a free-standing (100) film of 8 cation layers cut from tetragonal (P42/nmc) HfO2, indexed on a 3.6 × 3.6 × 5.2 Å cell, with 1 H2O taken up on each face per 37 Å² cell
functional: r2SCAN+rVV10
remark: not checked against measurements
energy of the parent bulk crystal relative to the bulk monoclinic (P21/c) phase: 127.8 meV per cation